DFT results

crystal	symmetry	theory	formation energy [eV per atom]
RbKSc2P2O	I4mm	BEEF-vdW	-1.51